Simulation summary

According to PET-OMat-S (machine-learned potential), substitutional As on the Ge site (As_Ge) (next to 3 Ge and 1 Si) in monoclinic ordered Si₀.₅Ge₀.₅ [No. 11] (in-plane biaxial strain of +2%, (001) orientation (pseudocubic {110}), 1-in-16 substitution) has a substitution energy of 0.23 eV.
At the SevenNet-0 (machine-learned potential) level, N substituting for O (6-fold site) in La2O3 [P-3m1] (under -1% of biaxial strain in the (0001) plane, 1 in 18) shows a substitution energy of 4.92 eV.
At the DFT (PBE) level, substitutional Ni on the Pt site (Ni_Pt) in cubic PtHg₄ [No. 229] (on 1 of 5 sublattice sites) (remark: doubtful: it includes the strain energy of another functional's geometry) shows a substitution energy of 0.74 eV.
According to PET-OMat-S (machine-learned potential), substitutional Br on the Te site (Br_Te) in rhombohedral PbSnSeTe [No. 160] (on 1 of 7 sublattice sites) has a substitution energy of -0.56 eV.
According to PET-MAD-S 1.6 (machine-learned potential), substitutional In on the Cd site (In_Cd) in cubic Li₂AuCd [No. 225] (on 1 of 8 sublattice sites) has a substitution energy of -0.13 eV.
At the r2SCAN+rVV10 level, substitutional Bi on the vanadium site (Bi_V) in beta-V₂H [No. 12] (on 1 of 24 sublattice sites) shows a substitution energy of 1.14 eV.
According to PET-OMat-S (machine-learned potential), substitutional Ti on the Nb site (Ti_Nb) in hexagonal ordered HfTa₁.₅Nb₀.₅N₃ [No. 187] (on 1 of 4 sublattice sites) has a substitution energy of -1.17 eV.
According to DFT-LDA, S substituting for N in Ti2CN [R-3m] (1 in 7) (remark: doubtful: it includes the strain energy of another functional's geometry) has a substitution energy of 2.70 eV.
At the PW91 level, substitutional Mg on the Li site (Mg_Li) in trigonal Na₂LiF₃ [No. 164] (on 1 of 4 sublattice sites) (remark: doubtful: it includes the strain energy of another functional's geometry) shows a substitution energy of 1.95 eV.
At the DFT-LDA level, substitutional Br on the Te site (Br_Te) (site 2 of 3) in trigonal ordered GaTe₀.₇₅Se₀.₂₅ [No. 156] (on 1 of 12 sublattice sites) (remark: doubtful: it includes the strain energy of another functional's geometry) shows a substitution energy of -0.17 eV.
At the DFT (PBEsol) level, Ga substituting for Sn (site 1 of 2) in Sn3GeO8 [Cmmm] (1 in 6) shows a substitution energy of 1.36 eV.
According to optB88-vdW, substitutional Sb on the Mo site (Sb_Mo) in hexagonal NbMoS₄ [No. 187] (on 1 of 4 sublattice sites) (remark: doubtful: it includes the strain energy of another functional's geometry) has a substitution energy of 4.93 eV.
At the DFT-LDA level, Cl substituting for O in rutile VO2 [P42/mnm] (1 in 16) shows a substitution energy of 2.71 eV.
According to DFT (PBEsol), Zn substituting for Co in TaNbCo4 [F-43m] (1 in 16) has a substitution energy of 0.26 eV.
At the SevenNet-l3i5+D3(BJ) (machine-learned potential) level, substitutional Al on the Zn site (Al_Zn) (next to 4 S) in rhombohedral ordered Cd₀.₅Zn₀.₅S₀.₅Se₀.₅ [No. 160] (on 1 of 8 sublattice sites) shows a substitution energy of -0.41 eV.
At the DFT (PBEsol) level, P substituting for C in Hf2CH [R-3m] (1 in 7) shows a substitution energy of 0.46 eV.